DFT results

## BaZnBe2(BO3)2F2 (space group P-3)
hybrid DFT (HSE06) results
calculated electronic band gap: 7.27 eV

## Tl3Ce2PaS6 (space group C2/m)
hybrid DFT (HSE06) results
calculated electronic band gap: 0.00 eV

## C18H32N4O4 (space group P-1)
hybrid DFT (HSE06) results
calculated electronic band gap: 5.98 eV

## TlSrFeCl5 (space group C2/c)
hybrid DFT (HSE06) results
calculated electronic band gap: 3.60 eV